DFT results

cubic RbCaF3 (space group Pm-3m) by r2SCAN => mean Bader basin volume V_Bader of Rb 26.2 Å³, mean Bader basin volume V_Bader of Ca 11.2 Å³, mean Bader basin volume V_Bader of F 16.9 Å³
LaSc(BO3)2 (space group R-3) by r2SCAN => mean Bader basin volume V_Bader of La 18.7 Å³, mean Bader basin volume V_Bader of Sc 8.3 Å³, mean Bader basin volume V_Bader of B 1.6 Å³, mean Bader basin volume V_Bader of O 14.7 Å³